{"compound": "RbAlSi", "space_group": "P-6m2, No. 187", "method": "DFT (PBEsol)", "remark": "doubtful: two programs disagree under PBEsol", "mean lattice thermal conductivity at 300 K [W/(m K)]": 7.272, "lattice thermal conductivity across the c axis at 300 K [W/(m K)]": 9.953, "lattice thermal conductivity along the c axis at 300 K [W/(m K)]": 1.910, "mean lattice thermal conductivity at 300 K with a single isotope of each element [W/(m K)]": 7.345}